Calculated properties

With B3LYP-D4/C-PCM, we obtain for the first transition state in the aqueous cleavage of the Si-N bond of SiF3-N(SiH3)2 (a cluster model of silicon nitride) by H3PO4 (6 further explicit waters, etchant at 1 mol/L, associative path; at this point: Si-O forms and H transfer) a length of the Si–N bond to the leaving group of 1.688 Å, a magnitude of the imaginary vibrational frequency of 74 cm⁻¹, an interatomic distance r(Si-O) for the developing bond of 2.439 Å and an angle between the forming bond and the leaving-group bond of 83 deg.
With B3LYP-D4/C-PCM, we obtain for the fifth transition state in the aqueous cleavage of the Si-N bond of SiF3-NHCH3 (a cluster model of SiCN) by water (helped by H3PO4) (3 further explicit waters, etchant at 1 mol/L, associative path; at this point: Si-N breaks) a length of the Si–N bond to the leaving group of 2.825 Å and a magnitude of the imaginary vibrational frequency of 131 cm⁻¹.
With B3LYP-D4/C-PCM, we obtain for the first transition state in the aqueous cleavage of the Si-N bond of SiF2-NH in the ring SiF2NH(SiH2NH)3 (a cluster model of silicon nitride) by water (helped by H3PO4) (3 further explicit waters, etchant at 1 mol/L, associative path; at this point: Si-O forms) a length of the Si–N bond to the leaving group of 1.711 Å, a magnitude of the imaginary vibrational frequency of 105 cm⁻¹, an interatomic distance r(Si-O) for the developing bond of 2.332 Å and an angle between the forming bond and the leaving-group bond of 81 deg.
Calculations on the first intermediate in the aqueous cleavage of the Si-N bond of Si(NH2)2(OH)-NHSiH3 (a cluster model of silicon nitride) by HF (1 further explicit water, etchant at 1 mol/L, associative path; at this point: adduct) with B3LYP-D4/C-PCM yield a length of the Si–N bond to the leaving group of 1.735 Å, a silicon–fluorine distance in the new bond of 1.721 Å and an angle between the newly formed bond and the leaving-group bond of 91 deg.
Calculations on TS2 of aqueous Si-N scission by H2F3⁻ (silicon nitride modeled as the cluster Si(NH2)(OH)2-N(SiH3)2) (3 further explicit waters, etchant at 1 mol/L, associative path; at this point: Si-F forms and H transfer) with B3LYP-D4/C-PCM yield a length of the Si–N bond to the leaving group of 1.781 Å, a magnitude of the imaginary vibrational frequency of 133 cm⁻¹, an interatomic distance r(Si-F) for the developing bond of 2.286 Å and an angle between the forming bond and the leaving-group bond of 171 deg.
With B3LYP-D4/C-PCM, we obtain for the second transition state in the aqueous cleavage of the Si-N bond of Si(NH2)F2-N(SiH3)2 (a cluster model of silicon nitride) by F⁻ with NH4⁺ (3 further explicit waters, etchant at 1 mol/L, its parts already together, associative path; at this point: H transfer) a length of the Si–N bond to the leaving group of 1.740 Å and a magnitude of the imaginary vibrational frequency of 990 cm⁻¹.
With B3LYP-D4/C-PCM, we obtain for the third transition state in the aqueous cleavage of the Si-N bond of Si(NHSiH3)2(NH2)-NHSiH3 (a cluster model of silicon nitride) by two HF (3 further explicit waters, etchant at 1 mol/L, its parts already together, associative path; at this point: Si-N breaks) a length of the Si–N bond to the leaving group of 2.489 Å and a magnitude of the imaginary vibrational frequency of 157 cm⁻¹.
Calculations on the reactant complex of the gas-phase protolysis SiH(N(CH3)2)3 + HCl → SiHCl(N(CH3)2)2 + HN(CH3)2 (S = 0) with ωB97X-D3(BJ) yield a Si–N distance (bond broken in the reaction) of 1.82 Å, a bond order (Mayer) of the Si–N bond broken on going from reactants to products of 0.86, a H–Cl distance (bond broken in the reaction) of 1.71 Å, a bond order (Mayer) of the H–Cl bond broken on going from reactants to products of 0.52, a silicon–chlorine distance for the bond that the reaction forms of 3.97 Å and a Si–Cl Mayer BO (bond made in the reaction) of 0.04.